Within DFT-r2SCAN, normal Si-O bond near the interface of a-SiO2 on a-InGaZnO4 (0.4 Å into the amorphous InGaZnO4 from interface 1, total charge 0, reaction: among the atoms of Si-O + a free H atom, a step that breaks In-O, In-O and Zn-O and forms In-O, Zn-O, Zn-O and O-H) (remark: one path at one site in one model; not checked against measurements) is found to have an energy of the initial state relative to the neutral site alone and a free H atom of 0.31 eV.

Within DFT-r2SCAN, a regular Si-O bond near the interface of amorphous La2O3 on amorphous SiO2 (2.7 Å into the amorphous SiO2 from interface 1, total charge 0, reaction: Si-O + a free H atom → Si• + H-O) (remark: one path at one site in one model; an end point may not be fully relaxed; may include a change elsewhere in the stack; the path dips below its start; not checked against measurements) is found to have an energy of the initial state relative to the neutral site alone and a free H atom of 0.08 eV.

Within r2SCAN+rVV10, an O vacancy near the interface of amorphous SiO2 on monolayer MoS2 (2.5 Å into the amorphous SiO2 from interface 1, total charge 0, reaction: among the atoms of Si-Si + a free H atom, a step that breaks S-H and Si-Si and forms Si-O and Si-H) (remark: one path at one site in one model; the start was held apart, and is no minimum; may include a change elsewhere in the stack; not checked against measurements) is found to have an energy of the initial state relative to the neutral site alone and a free H atom of -0.63 eV.

Within DFT-r2SCAN, an O vacancy near the interface of orthorhombic Hf0.5Zr0.5O2(100) on amorphous SiO2 (1.8 Å into the amorphous SiO2 from interface 1, total charge 0, reaction: Si-Si + a free H atom → Si• + H-Si, or a bridge of H) (remark: one path at one site in one model; an end point may not be fully relaxed; may include a change elsewhere in the stack; not checked against measurements) is found to have an energy of the initial state relative to the neutral site alone and a free H atom of -0.05 eV.